[r²SCAN] Zr at the coincidence interface of Rh(111) with Ta-terminated WC-type TaN(0001), substituting on the most compressed Rh site, one solute atom per 1.00 nm², matched at 16:13 surface cells, rotated by 13.9°, TaN strained by 1.5% and 1.5% (remark: not checked against measurements; an idealized interface, with no sites tried inside the TaN): segregation energy from a substitutional site in bulk Rh (negative if bound) = 0.29 eV
[HSE06 on r²SCAN+rVV10 geometries] polar Pca2₁ phase of ZrO2 with 6.25 cat.% Nb and N on 3.12% of anion sites, no applied stress, one quasirandom Zr30Nb2O62N2 supercell, lowest-energy route found for polarity inversion of 32 f.u., path unconstrained: theoretical band gap (at the transition state) = 4.61 eV
[r²SCAN molecular dynamics] AlN in P6_3mc, knocked-on aluminum atom, WZ, 4 bonds to N, 192-atom cell, 0 K, knock-on ≈3° off [0001], 3° from head-on with a bonded atom, impact parameter b = 0.1 Å to N 1.9 Å ahead, E_PKA = 106 eV, single run: kinetic energy of the struck atom (at 3.28 fs) = 76.48 eV, kinetic energy of the struck atom (at 5.07 fs) = 26.69 eV, kinetic energy of the struck atom (at 7.03 fs) = 9.10 eV, kinetic energy of the struck atom (at 10.82 fs) = 4.75 eV, kinetic energy of the struck atom (at 16.02 fs) = 1.63 eV, kinetic energy of the struck atom (at 23.92 fs) = 0.47 eV
[HSE] 4H-SiC, (C_i–O_i) defect complex, total magnetic moment 0 μB for q = 0 and 1 μB for q = -1, metastable configuration at q = 0 (remark: such energies were too low in their lab check): vertical emission energy if radiative (electron capture at charge 0) = 0.76 eV, vertical photoionization energy (electron release from charge -1) = 1.73 eV, vertical emission energy if radiative (hole capture at charge -1) = 1.41 eV, vertical photoionization energy (hole release from charge 0) = 2.38 eV
[r²SCAN] amorphous Ga2O3, Ga atom (neighbours O at 1.85, 1.87 and 1.87 Å; H at 1.60 Å; nearest metal Ga at 3.08 Å; 1.6 Å from the defect) at an O vacancy holding two H (charge 0; as two H on metals; the missing O was bonded to 3 Ga; nearest metals Ga at 1.7 Å, Ga at 2.1 Å, Ga at 2.9 Å, Ga at 3.2 Å and Ga at 3.5 Å) (remark: not checked against measurements; a learned potential made the glass; with the core hole its sign may differ): initial-state Ga 1s binding-energy shift (relative to its element's mean in the defect-free film) = 0.60 eV, initial-state Ga 1s binding-energy shift (relative to the same atom without the defect) = 0.34 eV
[r²SCAN with a full core hole] amorphous In-Ga oxide (In:Ga = 1:2), O atom (neighbours Ga at 1.86 Å (which has 4 O), Ga at 1.91 Å (4 O), In at 2.16 Å (5 O)), defect-free, quenched sample 1, 1 eV broadening, energy scale calibrated to ZnO's measured peak (remark: not checked against measurements; a learned potential made the glass): peak cross-section of the O K-edge absorption (1st of 3 peaks) = 1.34 Mb, peak cross-section of the O K-edge absorption (2nd of 3 peaks) = 0.85 Mb, peak cross-section of the O K-edge absorption (3rd of 3 peaks) = 0.77 Mb
[r²SCAN] amorphous In-Zn oxide (In:Zn = 1:2), O atom (bonded to 3 In; 3.58 Å from the defect) at an O vacancy holding one H (charge -1; as H on metal; the missing O was bonded to 2 In and 2 Zn; nearest metals Zn at 1.9 Å, In at 2.1 Å, Zn at 2.4 Å, In at 2.5 Å and Zn at 2.9 Å) (remark: such values missed their lab check; a learned potential made the glass; it may ionize in a larger cell; metals trap two of the electrons, and in HSE06 such forms are almost never as stable as charge +1; includes a lasting rearrangement of the glass): quadrupole coupling C_Q of ¹⁷O = 5.15 MHz, field-gradient asymmetry η = 0.22
[r²SCAN on HSE06 geometries] h-BN, (C_B–Mg_B) defect complex, at the measured lattice, charge +1, spin 1/2, about C1 symmetry, nucleus: C with 3 N at 1.31 to 1.40 Å, part of the defect, 4.02 Å from the atom with the most spin (remark: in a test radical the isotropic part was over 25% off the all-electron value): isotropic ¹³C hyperfine coupling a = -0.25 MHz, axial ¹³C hyperfine coupling b (A∥ = a + 2b) = -0.51 MHz
[r²SCAN] intact Si-O bond near the SiO2/4H-SiC interface on the (11-20) face, 0.2 Å into the 4H-SiC from interface 1, total charge 0, reaction: Si-O + H2O → Si-OH + H-O (remark: one path at one site in one model; may include a change elsewhere in the stack; the products have a lower arrangement; not checked against measurements): energy of the final state relative to the neutral site alone and H2O in the gas = 1.69 eV
[r²SCAN+rVV10] H/Si(110) at a coverage of one H on every top-layer Si atom, etch step (*Si)(*SiH)2Si• + IF5(g) → (*Si)(*SiH)2SiF + IF4(g) (the dangling bond taking F from IF5), cell area 1.25 nm²: change in the cell's outward dipole (at the transition state, from the surface before the step) = 0.11 e Å, Hirshfeld charge of the reacting Si atom (at the transition state) = 0.06 e, Hirshfeld charge of the reacting I atom (at the transition state) = 0.91 e, Hirshfeld charge of the reacting F atom (at the transition state) = -0.15 e, change in the cell's outward dipole (after the step, with any gaseous product gone, from the surface before the step) = -0.09 e Å
[HISS] O vacancy near the interface of SiO2 on Si0.5Ge0.5(001) at the in-plane lattice constant of Si, in a-SiO2, 5.6 Å from interface 1, site bonded to 2 Si, EF at the Si0.5Ge0.5 VBM, referenced to molecular O2 (remark: one site in one model; not checked against measurements): formation energy (charge 0) = 6.40 eV
[rev-vdW-DF2] hydroxylated monoclinic HfO2(-111) slab carrying 2.3 bridging and 2.3 terminal OH groups per square nanometer, band of the O-H stretch of OH bonded to Hf (one mode per cell) at the reacting site before the step O-H* + GaEt3 → O-GaEt2* + C2H6, 1.3 nm² surface cell (remark: not checked against measurements): infrared intensity (per cell, field normal to the surface) = 12 km/mol